Simulation summary

## Nb2PtGa3 in P63/mmc, hexagonal, neutral Nb monovacancy (V_Nb), 36-atom cell
LDA results
near-Fermi-level density of states (DOS, window half-width ≈ 0.4 eV): 0.454 states/eV per atom

## PdNb2S6 in C2/m, monoclinic, substitutional Cl on the S site (Cl_S) (site 1 of 3), 8.33% Cl
rVV10 results
near-Fermi-level density of states (DOS, window half-width ≈ 0.4 eV): 0.242 states/eV per atom